[r2SCAN meta-GGA] tetragonal Mg5Zn in No. 123: electronic density of states near the Fermi level (within about 0.4 eV) = 0.375 states/eV per atom
[DFT (PBEsol)] tetragonal Ba3AlO5 in No. 140: electronic density of states near the Fermi level (within about 0.4 eV) = 0.817 states/eV per atom
[r2SCAN meta-GGA] tetragonal ordered Ga0.75Al0.25Sb in No. 115, Cd_Ga (site 1 of 2), 1-in-12 replacement: calculated widest gap in the density of states around EF = 0.535 eV, calculated HOMO-LUMO energy gap ΔEHL = 0.000 eV
[PET-OMat-S (machine-learned potential)] CrMn2Pt in P4/mmm, neutral Cr-on-Pt antisite, 32-atom cell, from the pure elements: defect formation enthalpy ΔHf = 1.80 eV
[optB88-vdW] monoclinic TlBC4N4 in No. 15, Si_C, 1-in-16 replacement (remark: doubtful: it includes the strain energy of another functional's geometry): energy of substitution = 1.93 eV
[SCAN] tetragonal GeTe2 in No. 122, (110) surface, t_film = 10.3 Å: EA = 4.79 eV
[MACE-MPA-0 (machine-learned potential)] CaMgP in I4/mmm: bulk modulus = 52 GPa
[HSE03] orthorhombic CaPdIn2 in No. 63, (001) surface, t_film = 3.9 Å: electronic density of states near the Fermi level (within about 0.2 eV) = 0.914 states/eV per atom